a single Zn adatom on Ru(0001), with a full layer of H in fcc hollows
functional: r²SCAN+rVV10
minimum adatom–H distance in the ground-state adsorption geometry: 1.98 Å
h_ad at the global-minimum site (zero at the clean surface's outermost atom): 1.05 Å
Bader charge at the preferred adsorption site: 0.46 e
magnitude of the adatom's Hirshfeld magnetic moment (spin only) at the lowest-energy site: 0.00 Bohr magnetons